Calculations on H₄MnO₂Br₂ (C2/m, #12) with r2SCAN (remark: not the ground state) yield a minimum first-shell coordination distance d_min of O of 0.976 Å and a largest O–ligand distance in the first coordination shell of 0.976 Å. Calculations on a nanosheet of HfVS₄ (uniaxially strained in-plane by -1.6%, normal to a shortest lattice vector) with HSE06 yield a calculated VBM–CBM gap of 0.00 eV. With PET-OMat-S (machine-learned potential), we obtain for Mo₃Mn₃IrPt (Pm, #6) a lowest Γ-point phonon frequency excluding acoustic modes (imaginary reported as negative) of 86.79 1/cm. With r2SCAN, we obtain for ordered Ba₀.₅Ca₀.₅Mg₂P₂ (P2/m, #10) ((100)-plane biaxial strain: +1%) a directionally averaged hole effective mass (harmonic mean) of 0.380 m_0, an E_strain of 1.824 meV atom⁻¹ and an avg. in-plane stress (+ = tension) of 1.275 GPa.